DFT results

crystal & space group & functional & calculated band gap [eV] \\
\hline
CsCuClBr & Cmcm, No. 63 & r2SCAN & 2.0 \\